Calculated properties

When a defect pair of O at an interstitial site and Ge incorporated on the Si sublattice in beta-Si₃N₄ [P6₃/m, no. 176] (charge -1, spin 1/2, about C1 symmetry, nucleus: O with 1 Si at 1.76 Å, part of the defect and with the most spin) is calculated with HSE (remark: this charge is never the stable one), the isotropic hyperfine interaction with the oxygen-17 nucleus is -42.9 MHz, the oxygen-17 anisotropic hyperfine constant b, defined by A∥ = a + 2b is -119 MHz, the ¹⁷O quadrupolar coupling constant CQ is -12.0 MHz, the quadrupole asymmetry parameter is 0.47, the atomic spin population (Voronoi partitioning) is 0.752 electrons and the s contribution to the site's PAW-sphere spin magnetisation is 0.011 electrons.
We ran r2SCAN-D4/SMD//B3LYP-D4 with no outer waters on the aqueous conversion of [Ca(NH2OH)(H2O)7]²⁺ (square antiprismatic, singlet, ligand bound by 1 O on N, protonated at amine N) to [Ca(NH2OH)(H2O)8]²⁺ (tricapped trigonal prismatic, singlet, ligand bound by 1 amine N, protonated at O on N) (balanced by liquid water; ligand, in any protonation state: hydroxylamine) (remark: not checked against measurements) and found that its standard ΔG at 25 °C is 16.0 kJ mol⁻¹.
When the (21-31) twin boundary in WC-type WC is calculated with r²SCAN, the minimum C–C separation is 2.57 Å, the shortest C-W contact is 2.03 Å and the minimum W–W separation is 2.74 Å.
When Mg-doped tetragonal (P42/nmc) Hf₀.₅Zr₀.₅O₂ with Mg on 3.12% of cation sites and compensating vacancies on 1.56% of O sites (clamped to the polar phase's (111) plane at -1% biaxial strain, in its own lowest orientation, one quasi-random Zr16Hf15MgO63 cell) is calculated with r2SCAN+rVV10 (remark: the tetragonal cell is distorted, and is tetragonal only on average), the V/N_cation is 33.27 Å^3 and the mean in-plane stress (tensile positive) is -0.6 GPa.
When an O atom (bonded to 1 In and 2 Zn; to 1 In and 3 Zn without the defect; 3.76 Å from the defect) at interstitial H (charge +1; as a hydroxyl; nearest metals Zn at 2.5 Å, In at 2.6 Å, Ga at 2.7 Å, In at 2.8 Å and Zn at 2.9 Å) in amorphous In-Ga-Zn oxide (In:Ga:Zn = 1:1:4) is calculated with r²SCAN (remark: not checked against measurements; a learned potential made the glass; without the cell's charged background, about 0.2 eV higher per unit of positive charge; with the core hole its sign may differ), the initial-state O 1s core-level shift (CLS) from the mean O binding energy in the defect-free film is -0.36 eV and the initial-state O 1s core-level shift (CLS) from the same atom's binding energy in the pristine structure is 0.13 eV.
We ran ωB97M-V//r2SCAN+rVV10 on H2S adsorbed on Si(100)-(2×1), with one Br on each dimer atom (coverage 0.85 per nm², intact) (remark: not checked against measurements) and found that its adsorption energy (negative if bound) is -0.20 eV.
We ran r2SCAN+rVV10 on Hf₀.₅Zr₀.₅O₂, polar orthorhombic Pca21 structure, O sublattice 3.12% vacant with no charge compensation ((001) film at 0% biaxial strain, one quasi-random Hf16Zr16O62 cell) (remark: not checked against measurements) and found that its mean static relative permittivity at constant strain is 22.9, its static relative permittivity εr along the film normal at constant strain is 23.6, its average ion-clamped dielectric constant ε∞ is 5.29, its clamped static relative permittivity along a (long axis) is 20.3, its low-frequency dielectric constant along [010], clamped cell is 24.6 and its ε33^S (static, polar axis c) is 23.6.
When gaseous iPr (name: isopropyl radical) is calculated with binary-encounter-Bethe (BEB) theory on Hartree-Fock orbitals with an ωB97M-V threshold (remark: not checked against measurements), the σ_ion (total, electron impact, 8 eV) is 0.0517 Å², the σ_ion (total, electron impact, 10 eV) is 0.306 Å², the σ_ion (total, electron impact, 12 eV) is 0.532 Å², the σ_ion (total, electron impact, 15 eV) is 1.04 Å², the σ_ion (total, electron impact, 20 eV) is 2.83 Å² and the σ_ion (total, electron impact, 30 eV) is 5.58 Å².
We ran r2SCAN + spin-orbit coupling on LaPt [Cmcm] (remark: not checked against measurements) and found that its ρλ along the a axis at constant λ is 11.8 ×10⁻¹⁶ Ω m², its ρλ along the b axis at constant λ is 20.1 ×10⁻¹⁶ Ω m², its ρ₀λ product along c (constant mean free path approximation) is 9.32 ×10⁻¹⁶ Ω m² and its directionally averaged resistivity–mean free path product, constant-λ approximation is 12.4 ×10⁻¹⁶ Ω m².
When gaseous FeF(CO)3 (name: tricarbonylfluoroiron) is calculated with r2SCAN-D4//ωB97X-D3(BJ) (remark: not checked against measurements; a ground state's spin is unsure), the IE_v is 8.57 eV, the adiabatic ionization potential is 8.31 eV, the vertical electron affinity EA_v is 2.14 eV and the EA_adiab is 2.94 eV.
We ran ωB97M-V/SMD//B3LYP-D4 on the aqueous cleavage of the Si-N bond of Si(NHSiH3)2(OH)-NHSiH3 (a cluster model of silicon nitride) by water (helped by NH3) (3 further explicit waters, etchant at 1 mol/L, associative path) (remark: this method missed its lab check; ωB97M-V's Si-N barriers are far below those from measured etch rates) and found that its gas-phase electronic component of the free-energy barrier at 25 °C is -17.3 kJ mol⁻¹, its solvation part of ΔG_act (continuum model, T = 25 °C) is 11.3 kJ mol⁻¹, its zero-point energy contribution to the Gibbs free energy of activation at 25 °C is 11.9 kJ mol⁻¹, its thermal enthalpy component of the free energy barrier at 25 °C is -6.4 kJ mol⁻¹ and its entropic contribution (−TΔS‡) to the Gibbs free energy of activation at 25 °C is 71.1 kJ mol⁻¹.
When wurtzite GaN co-doped with Zn (16.7% of cation sites) and Si (16.7% of cation sites) (stress-free, one quasi-random Ga32Zn8Si8N48 cell) is calculated with r2SCAN+rVV10, the mean Born effective charge of N, ⊥ c is -2.62 e and the mean Z*33 of N (3 ∥ c) is -2.74 e.